RPBE run on Ga3PSb2 [I-4m2] (remark: without LO-TO splitting) finished: ω_max(Γ) = 298 cm⁻¹
PBE run on Ba₂TiRuO₆ [P4/mmm], (001)-plane biaxial strain: -1.5%, cell clamped out of plane (remark: doubtful) finished: magnetization M = 0.01 μB/atom
r2SCAN run on TaW₅N₆ [Pm], (001) plane strained biaxially by +1.6% finished: mean density of states in a window of roughly ±0.4 eV centred on EF = 0.450 states/eV per atom, total energy per atom referenced to zero strain = 9.199 meV per atom, average in-plane stress (σxx + σyy)/2 (tensile > 0) = 8.859 GPa
PBE run on Fe₃NiB₄ [Imm2], (010) plane strained biaxially by +2.4% finished: mean density of states in a window of roughly ±0.2 eV centred on EF = 0.515 states/eV per atom, spin polarisation near the Fermi level = -53.36 %, largest single-site spin moment (m_max) = 1.584 μB
MACE-MPA-0 (machine-learned potential) run on Pb2TiSnO6 [I4mm], +1.5% biaxial strain in the (001) plane finished: average volume per atom = 15.1 Å³ per atom
r2SCAN+rVV10 run on half-Heusler LiCdP [F-43m] finished: average volume per atom = 18.7 Å³ per atom
LDA run on AgInBr₄ [P3m1] finished: average volume per atom = 25.4 Å³ per atom
MACE-MPA-0+D3(BJ) (machine-learned potential) run on Ga4P2AsSb [R3m], on the lattice of In4P2AsSb finished: K0 = 19 GPa
LDA run on ilmenite-type MgSnO₃, external pressure of 5 GPa (remark: doubtful: it includes the strain energy of another functional's geometry) finished: enthalpy difference with respect to the R32 structure = -11.77 meV per atom
PBE run on Sn2CGe [R3m] finished: average volume per atom = 23.2 Å³ per atom
PBE run on HfSiW₂O₁₀ [Pmm2], at the lattice parameters of HfGeW₂O₁₀ finished: theoretical band-gap energy = 0.00 eV
LDA run on ordered TiSi₀.₅Ge₀.₅ [C2/m], strained +5.4% in shear between [001] and [010] (remark: doubtful) finished: mean Fermi velocity ⟨vF⟩ = 3.423 10⁵ m/s
MS2 run on WSeTe, sheet, +2% biaxial strain in its plane finished: theoretical direct gap Eg,dir = 1.275 eV
RPBE run on LiPdO₆Cl [P312] finished: theoretical direct gap Eg,dir = 1.236 eV
revPBE run on PbAl₂HfO₆ [Imm2], (010) plane strained biaxially by -3% finished: theoretical band-gap energy = 3.00 eV
PBEsol run on TiNbC₂ [R-3m] finished: mean density of states in a window of roughly ±0.2 eV centred on EF = 0.314 states/eV per atom, mean Fermi velocity ⟨vF⟩ = 6.210 10⁵ m/s, direction-averaged ωp = 5.751 eV, Drude ħω_p (ab-plane component) = 5.703 eV, ωp ∥ c = 5.846 eV, direction-averaged resistivity scaling figure of merit (ρ0λ) = 9.965 10⁻¹⁶ Ω m²
MACE-MPA-0 (machine-learned potential) run on Mo₂Rh [Fm-3m] finished: formation energy = 0.74 eV per atom
HSEsol run on Hf3Nb2Cr3N8 [Pm] finished: theoretical band-gap energy = 0.00 eV
HSE06 run on SnZrO₃ [R3m], (0001) plane strained biaxially by +0.5% finished: theoretical direct gap Eg,dir = 3.676 eV
MACE-MPA-0 (machine-learned potential) run on ordered Zr₀.₂Ti₀.₈N [R-3m], (0001) plane strained biaxially by +1.6% finished: total energy per atom referenced to zero strain = 7.131 meV per atom, average in-plane stress (σxx + σyy)/2 (tensile > 0) = 6.971 GPa
MACE-MPA-0 (machine-learned potential) run on ZrV₃N₄ [Pm-3m] finished: formation energy = -1.11 eV per atom
PET-OMAD-S (machine-learned potential) run on InAl₂Sb₃ [P3m1] finished: formation energy = -0.09 eV per atom
PET-MAD-S 1.6 (machine-learned potential) run on ordered Al₁.₅Ga₀.₅O₃ [Cm], (010) plane strained biaxially by -4.5% finished: lowest Γ-point phonon frequency excluding acoustic modes (imaginary reported as negative) = 161.3 cm⁻¹
SCAN run on Hf₂Zr₃TaN₆ [P3m1] finished: mean density of states in a window of roughly ±0.4 eV centred on EF = 0.274 states/eV per atom